Calculated properties

compound	space group	system	functional	result
nickel phosphorus trisulfide (NiPS3)	C2/m, no. 12	+1.5% equibiaxial strain in (001)	rVV10	distance from nickel to the furthest atom in its first coordination sphere 2.486 Å; lattice strain Δd/d0 of the (001) planes -0.694 %
HfNiSi2	Pmn21, no. 31	+2.25% equibiaxial strain in (001)	PBEsol	distance from nickel to the furthest atom in its first coordination sphere 2.561 Å; lattice strain Δd/d0 of the (001) planes -1.695 %
LiNiP2O7	C2, no. 5	-0.8% equibiaxial strain in (100)	r2SCAN	distance from nickel to the furthest atom in its first coordination sphere 2.101 Å; lattice strain Δd/d0 of the (100) planes 0.613 %
Ni2GeSi	Pmc21	+3% biaxial strain in the (001) plane	PBEsol	distance from nickel to the furthest atom in its first coordination sphere 2.850 Å; lattice strain Δd/d0 of the (001) planes -2.562 %